With ωB97M-V without VV10//ωB97X-D3(BJ), we obtain for gaseous SeMe(tBu) (name: (tert-butyl)(methyl)selenium) (remark: not checked against measurements) a mean static electronic polarizability of 13.9 Å³.
Calculations on gaseous AsH(OiPr)2 (name: diisopropoxyarsine) with ωB97M-V without VV10//ωB97X-D3(BJ) (remark: not checked against measurements) yield a mean static electronic polarizability of 17.2 Å³.
Calculations on gaseous Cr(C2Me2)(CO)4 (name: (2-butyne)tetracarbonylchromium) with ωB97M-V without VV10//ωB97X-D3(BJ) (remark: not checked against measurements) yield a mean static electronic polarizability of 21.0 Å³.